When KIn₂TiCl₆ in R3 (-3% uniaxial deformation along [1-100], cell otherwise fixed) is calculated with PBEsol, the average distance from each atom to its closest neighbor is 2.576 Å, the minimum distance from In to its nearest neighbors is 3.011 Å and the largest In–ligand distance in the first coordination shell is 3.232 Å.
We ran HSE06 on Mg₃Hg₂Zn₃S₈ in P3m1 (in the Cd₃Hg₂Zn₃S₈ lattice) and found that its average distance from each atom to its closest neighbor is 2.451 Å and its average distance from the Mg site to its 4 nearest neighbors is 2.480 Å.
We ran r2SCAN+D3(BJ) on Sn₃Pt₂Se₁₀ in P-3m1 (biaxially strained by +2% in the (0001) plane, cell otherwise fixed) and found that its average distance from each atom to its closest neighbor is 2.653 Å, its minimum distance from Sn to its nearest neighbors is 2.723 Å and its largest Sn–ligand distance in the first coordination shell is 2.729 Å.
When GeHfO₃ in P4mm is calculated with HSE06 (remark: doubtful: two programs disagree under PBEsol), the average distance from each atom to its closest neighbor is 2.046 Å, the lattice parameter along the a axis is 4.013 Å and the average distance from the Hf site to its 5 nearest neighbors is 2.026 Å.
We ran r2SCAN on kotulskite (palladium monotelluride) (shear strain of +0.75% between the [1-100] and [0001] directions) and found that its average distance from each atom to its closest neighbor is 2.801 Å, its minimum distance from Te to its nearest neighbors is 2.799 Å and its largest Te–ligand distance in the first coordination shell is 2.818 Å.
We ran HSE06 on Cu₂TiSe₂Te in Imm2 (biaxially strained by +3% in the (001) plane, cell otherwise fixed) and found that its average distance from each atom to its closest neighbor is 2.466 Å, its minimum distance from Cu to its nearest neighbors is 2.494 Å and its largest Cu–ligand distance in the first coordination shell is 2.709 Å.
We ran r2SCAN on Cd₅S₂Se₃ in I4/mmm (-3.6% uniaxial deformation along [001], cell otherwise fixed) and found that its average distance from each atom to its closest neighbor is 2.658 Å, its minimum distance from Cd to its nearest neighbors is 2.584 Å and its largest Cd–ligand distance in the first coordination shell is 2.805 Å.
We ran HSE06 on Pb3ZnSnS5 in R3m (on the lattice of Pb3CdSnS5) and found that its average distance from each atom to its closest neighbor is 2.770 Å and its average distance from the Zn site to its 6 nearest neighbors is 2.737 Å.
We ran PBEsol on Ba₂CoPO₆ in Fm-3m (in the Sr₂CoPO₆ lattice) and found that its average distance from each atom to its closest neighbor is 1.937 Å and its average distance from the Ba site to its 12 nearest neighbors is 2.648 Å.
We ran r2SCAN on Ag₇Cd in Fmmm (in the Ag₇In lattice) and found that its average distance from each atom to its closest neighbor is 2.913 Å and its average distance from the Cd site to its 12 nearest neighbors is 2.937 Å.
We ran r2SCAN on La₂PdAgO₆ in R-3 (in the La₂PdCuO₆ lattice) and found that its average distance from each atom to its closest neighbor is 2.055 Å and its average distance from the Ag site to its 6 nearest neighbors is 2.091 Å.
When NpFe₂Si₂ in I4/mmm (ε_biax = +4.5% in the (001) plane) is calculated with PBEsol, the average distance from each atom to its closest neighbor is 2.443 Å and the lattice strain perpendicular to the (001) planes is -3.150 %.
When Ag₂GeSiTe₄ in Fmm2 (+2% uniaxial deformation along [001], cell otherwise fixed) is calculated with HSE06, the average distance from each atom to its closest neighbor is 2.641 Å, the minimum distance from Te to its nearest neighbors is 2.493 Å and the largest Te–ligand distance in the first coordination shell is 2.950 Å.
When Al5GaAs5Se in P1 (on the lattice of ScAl5As5Se) is calculated with r2SCAN, the average distance from each atom to its closest neighbor is 2.611 Å and the average distance from the Ga site to its 6 nearest neighbors is 2.719 Å.
When C₈O₄Se₂ in Pca2₁ (in the C₈O₄S₂ lattice) is calculated with r2SCAN+D3(BJ), the average distance from each atom to its closest neighbor is 1.345 Å and the average distance from the Se site to its 2 nearest neighbors is 1.863 Å.
We ran r2SCAN on IrRh₅Al₈ in P2/m (biaxially strained by +1.5% in the (001) plane, cell otherwise fixed) and found that its average distance from each atom to its closest neighbor is 2.534 Å, its minimum distance from Al to its nearest neighbors is 2.515 Å and its largest Al–ligand distance in the first coordination shell is 3.117 Å.